Simulation summary

DFT-r2SCAN predicts that GaAl2As2Sb (P3m1) has a lowest zone-centre optic mode frequency (negative when imaginary) of 53.11 cm⁻¹, an orientation-averaged phonon thermal conductivity at 300 K of 29.59 W/m-K, a phonon thermal conductivity perpendicular to the c-axis at 300 K of 32.51 W/m-K, a phonon thermal conductivity along the c-axis at 300 K of 23.75 W/m-K and an average lattice thermal conductivity of the isotopically pure crystal at 300 K of 30.15 W/m-K.
DFT-PBEsol predicts that Ga₂AlB₂N₅ (R3m) has a lowest zone-centre optic mode frequency (negative when imaginary) of 98.32 cm⁻¹, a mean high-frequency relative permittivity of 5.309, a long-wavelength index of refraction (isotropic average) of 2.304 and a refractive index difference n_e − n_o of -0.002.